DFT results

At the rev-vdW-DF2 with spin-orbit coupling level, 5-layer MoS2 with AbA CaC AcA CbC BcB stacking (sites lettered from the bottom, anions in capitals) (remark: not checked against measurements) shows a conduction band minimum relative to the vacuum above (at 0.53 of the way from Γ to K) of -4.643 eV, a share of the conduction band minimum on layer 1 from the bottom of 6 %, a share of the conduction band minimum on layer 2 from the bottom of 26 %, a share of the conduction band minimum on layer 3 from the bottom of 43 %, a share of the conduction band minimum on layer 4 from the bottom of 20 % and a share of the conduction band minimum on layer 5 from the bottom of 6 %. At the r2SCAN+rVV10 level, a 5-layer stack of WSe2 in AbA CaC BcB CbC BcB stacking (sites lettered from the bottom, anions in capitals) (remark: not checked against measurements) shows a conduction band minimum relative to the vacuum above (at 0.53 of the way from Γ to K) of -3.827 eV, a share of the conduction band minimum on layer 1 from the bottom of 2 %, a share of the conduction band minimum on layer 2 from the bottom of 12 %, a share of the conduction band minimum on layer 3 from the bottom of 34 %, a share of the conduction band minimum on layer 4 from the bottom of 37 % and a share of the conduction band minimum on layer 5 from the bottom of 15 %. According to HSE06 on r2SCAN+rVV10 geometries, multilayer WS2 (layers: 5, stacking: AbA BaB AcA BaB AbA) (sites lettered from the bottom, anions in capitals) (remark: not checked against measurements) has a conduction band minimum relative to the vacuum above (at 0.53 of the way from Γ to K) of -3.808 eV, a share of the conduction band minimum on layer 1 from the bottom of 12 %, a share of the conduction band minimum on layer 2 from the bottom of 26 %, a share of the conduction band minimum on layer 3 from the bottom of 23 %, a share of the conduction band minimum on layer 4 from the bottom of 26 % and a share of the conduction band minimum on layer 5 from the bottom of 12 %. According to rev-vdW-DF2 with spin-orbit coupling, a 5-layer stack of BN in Ab Ba Ac Ca Ac stacking (sites lettered from the bottom, anions in capitals) (remark: not checked against measurements) has a conduction band minimum relative to the vacuum above (at M) of -1.802 eV, a share of the conduction band minimum on layer 1 from the bottom of 2 %, a share of the conduction band minimum on layer 2 from the bottom of 13 %, a share of the conduction band minimum on layer 3 from the bottom of 32 %, a share of the conduction band minimum on layer 4 from the bottom of 41 % and a share of the conduction band minimum on layer 5 from the bottom of 12 %.